Simulation summary

r2SCAN meta-GGA predicts that Fe₁₃Ge₂ (P1̄) has a min. plasma freq. over all directions of 3.87 eV, a max. eigenvalue of the ω_p tensor of 4.19 eV, a plasma energy along the a direction of 4.18 eV, a plasma frequency along the b axis of 4.01 eV, an unscreened plasma frequency along c of 3.90 eV and a r.m.s. velocity on the Fermi surface of 3.82 10⁵ m/s. r2SCAN meta-GGA predicts that Fe₅Ni₇ (C2/m) has a density of 8.60 g/cm³, an energy relative to the most stable decomposition products of 46 meV atom⁻¹, an E_coh per atom of 4.72 eV atom⁻¹ and a D(E_F) of 0.64 per eV per atom. DD-r2SCANH with spin-orbit coupling gives InAl₂N₃ (Cmc2₁) a calculated E_g of 4.13 eV. r2SCAN meta-GGA gives Y₃CuSiSe₇ (P6₃) a magnetic moment per atom of 0.00 μ_B/atom. r2SCAN meta-GGA gives Cd₄Te₃S (R3m) a κ_L along a at 300 K (BTE, r2SCAN) of 3.40 W/(m K), a b-axis κ_l at T = 300 K obtained by solving the BTE with the r²SCAN functional of 3.40 W/(m K), a c-axis lattice thermal conductivity at 300 K from the Boltzmann transport equation with r2SCAN of 3.29 W/(m K), a Λ at κ_cum/κ_L = 0.5 (r2SCAN phonon BTE, 300 K) of 119.1 nm, an average lattice thermal conductivity κ_L at 300 K without isotope scattering (Boltzmann transport equation, r2SCAN) of 3.40 W/(m K) and a four-phonon (4ph) share of scattering among the phonons responsible for heat transport at 300 K from the Peierls–Boltzmann equation in r2SCAN of 28.0 %. r2SCAN meta-GGA predicts that Ti₆Re₅Sn (Immm) has an average volume per atom of 15.5 Å³ per atom. r2SCAN meta-GGA gives Cd₂AsI (I4̄2d) an average volume per atom of 34.0 Å³ per atom. PET-OMAD, anharmonic (SCPH), static frequency at 300 K, on a structure that the potential relaxed and DFT didn't gives chalcopyrite silver aluminium diselenide (temperature: 300) a static SCPH frequency of the lowest zone-center optical mode at 300 K using an MLIP of 24 cm⁻¹. r2SCAN meta-GGA gives HfZrOs₂ (Fm3̄m) an average volume per atom of 17.3 Å³ per atom. r2SCAN meta-GGA gives Ba₃Ta₂O₇ (I4/mmm) a Λ at κ_cum/κ_L = 0.5 (r2SCAN phonon BTE, 300 K) of 35.2 nm and a four-phonon (4ph) share of scattering among the phonons responsible for heat transport at 300 K from the Peierls–Boltzmann equation in r2SCAN of 6.8 %. r2SCAN+rVV10 gives the (01-15) surface of TiW7 (R-3m) a workfunction of 4.44 eV. r2SCAN meta-GGA gives MgZn₂N₂ (P3̄m1) a κ_L along a at 300 K (BTE, r2SCAN) of 3.60 W/(m K), a b-axis κ_l at T = 300 K obtained by solving the BTE with the r²SCAN functional of 3.60 W/(m K), a c-axis lattice thermal conductivity at 300 K from the Boltzmann transport equation with r2SCAN of 3.77 W/(m K), a Λ at κ_cum/κ_L = 0.5 (r2SCAN phonon BTE, 300 K) of 6.1 nm, an average lattice thermal conductivity κ_L at 300 K without isotope scattering (Boltzmann transport equation, r2SCAN) of 3.68 W/(m K) and a four-phonon (4ph) share of scattering among the phonons responsible for heat transport at 300 K from the Peierls–Boltzmann equation in r2SCAN of 23.4 %.